According to DFT (PBE), TaNbP2 in Pc has a mean distance from Nb to its 6 nearest neighbours of 2.543 Å and a mean distance from Ta to its 6 nearest neighbours of 2.542 Å.